Computed values

r2SCAN predicts that substitutional arsenic on the tellurium site in AgCu2SbTe4 [I-42m, No. 121] (on 1 of 20 sublattice sites) has an a-axis length of 6.189 angstrom, a lattice constant c of 12.17 angstrom, an average distance from the dopant site to its 4 nearest neighbors of 2.465 angstrom and a ΔV/V (per-atom volumes) of -1.400 %.

HSE06 predicts that the neutral cadmium vacancy (site 3 of 7) in Cd7S4Se3 [R3m, No. 160] (42-atom cell, μi = μi(pure element)) (remark: doubtful: it includes the strain energy of another functional's geometry) has a formation energy of 5.01 eV.

r2SCAN gives substitutional rhodium on the magnesium site in MgGeP2 [I-42d, No. 122] (on 1 of 8 sublattice sites) an a-axis length of 5.741 angstrom, a lattice constant c of 10.47 angstrom, an average distance from the dopant site to its 4 nearest neighbors of 2.305 angstrom and a ΔV/V (per-atom volumes) of -1.926 %.

PBEsol gives Mo6S7Br [R-3, No. 148] (two widely spaced dopants) an energy of the pair relative to the two isolated defects of -0.059 eV.

r2SCAN gives MgLaZnIn2 [I-4m2, No. 119] an electronic DOS in a window of about ±0.4 eV centered on the Fermi energy of 0.322 states/eV per atom.

SCAN+rVV10 predicts that the (100) surface of K2TlPO4 [Imm2, No. 44] (d_slab = 14.2 Å) has a calculated direct band gap of 2.516 eV.

DD-r2SCANH gives substitutional iron on the tungsten site in WO3 [P-42_1m, No. 113] (on 1 of 8 sublattice sites) (remark: doubtful) a calculated largest spacing between adjacent energy levels near the Fermi level of 1.536 eV. In experiments on undoped WO3 (P21/c), the band gap is 2.7 eV (indirect).

PBEsol+DMFT gives substitutional manganese on the zinc site in ZnSiO3 [Ibam, No. 72] (on 1 of 8 sublattice sites) a maximum dynamically screened moment of a d shell in the paramagnetic state of 4.839 μB and a highest instantaneous on-site magnetic moment of the d electrons of 4.855 μB.

MACE-MPA-0 (machine-learned potential) gives Nb3VGa2C2 [P3m1] a V/N of 14.0 Å^3/atom.

r2SCAN predicts that a neutral gold self-interstitial in ScAuO3 [Cmmm, No. 65] (supercell of 30 atoms) has a M_tot per cell of 1 μB and a maximum site-projected spin moment of 0.243 μB.

SG4 gives Rh3IrGe4 [Pm, No. 6] an electronic DOS in a window of about ±0.4 eV centered on the Fermi energy of 0.483 states/eV per atom.

PBEsol gives ZrMn4In [F-43m, No. 216] an electronic DOS in a window of about ±0.4 eV centered on the Fermi energy of 1.269 states/eV per atom, a spin polarization near the Fermi level of 28.20 % and a maximum site-projected spin moment of 0.583 μB.

HSE12s+SOC gives the (010) surface of LaNi2Al5 [Immm] (14.0 Å film) an electronic DOS in a window of about ±0.2 eV centered on the Fermi energy of 0.356 states/eV per atom.

HSE06 gives the (100) surface of Ta4Ru [I4/m, No. 87] (d_slab = 3.6 Å) a calculated band gap of 0.00 eV.

r2SCAN gives Bi2Se3O10 [C2/c, No. 15] a formation enthalpy of -1.01 eV/atom.

PBEsol+SOC gives the (110) surface of Fe5Al4Si [P4/mmm] (4.0 Å film) a workfunction of 4.53 eV.

r2SCAN gives the (010) surface of YPd6Zn5 [Cmmm, No. 65] (d_slab = 12.3 Å) a workfunction of 4.38 eV.

PBEsol predicts that CuGa3Ge [P3121] has a formation enthalpy of -0.02 eV/atom.

r2SCAN gives Zr4Ti4Cu3Ag [Cm, No. 8] an electronic DOS in a window of about ±0.4 eV centered on the Fermi energy of 0.728 states/eV per atom and an energy of mixing ΔE_mix (reference states: ZrTiAg and ZrTiCu, both in space group I4mm) of 14.67 meV per atom.

PBEsol predicts that V substituting for Y in fergusonite YNbO4 [C2/c] (1 in 8) has a calculated energy separation between the highest filled and lowest empty states of 0.474 eV.

r2SCAN-L predicts that VO [P4/nmm, No. 129] has a calculated band gap of 0.00 eV.

r2SCAN-L predicts that substitutional niobium on the scandium site (3-fold site) in Sc3C2Sb [P6_3/mmc, No. 194] (on 1 of 18 sublattice sites) (remark: doubtful: it includes the strain energy of another functional's geometry) has a substitutional energy of -1.16 eV.

MACE-MPA-0 (machine-learned potential) predicts that a neutral Ca vacancy in CaCoNiSi2 [I-4m2] (25-atom cell, from the pure elements) has a formation energy of 3.20 eV.

vdW-DF3-opt1 gives the (101) surface of NiCu2Al3 [P4/mmm, No. 123] (d_slab = 11.2 Å) an electronic DOS in a window of about ±0.2 eV centered on the Fermi energy of 0.340 states/eV per atom.

HSE06 gives the (110) surface of LaCu2F6 [C2/m] (7.4 Å film) (remark: doubtful: it includes the strain energy of another functional's geometry) a surface energy of 0.23 J/m².

r2SCAN predicts that Ca3CoRhO6 [R-3c] has an a-axis length of 9.140 angstrom and a lattice constant c of 10.71 angstrom. Measurements on it find a = 9.202, c = 10.73 Å (298 K, powder X-ray diffraction).

r2SCAN+SOC gives Cl substituting for S in Nb5S4 [I4/m] (1 in 12) an electronic DOS in a window of about ±0.4 eV centered on the Fermi energy of 0.476 states/eV per atom.

r2SCAN+rVV10 gives the (010) surface of Mo3Ag [Cmmm, No. 65] (d_slab = 8.7 Å) a workfunction of 4.60 eV.

PBEsol predicts that CaSbO4 [P-1, No. 2] (remark: doubtful) has a hole effective mass mh* harmonically averaged over directions of 7.119 m_e.

r2SCAN predicts that the (100) surface of In4GaAs2Sb3 [Imm2] (4.4 Å film) has an electron affinity (EA) of 3.90 eV.

HSE06 predicts that a film, in (100) orientation, of Hf4Se (around 8 angstroms thick, outermost hafnium swapped out for zirconium) has a workfunction of 3.19 eV.

r2SCAN+rVV10 gives substitutional palladium on the platinum site in FePtCu2 [I-4m2, No. 119] (on 1 of 8 sublattice sites) an electronic DOS in a window of about ±0.4 eV centered on the Fermi energy of 0.564 states/eV per atom, a spin polarization near the Fermi level of -56.19 %, a M_tot per cell of 29.33 μB and a maximum site-projected spin moment of 3.345 μB.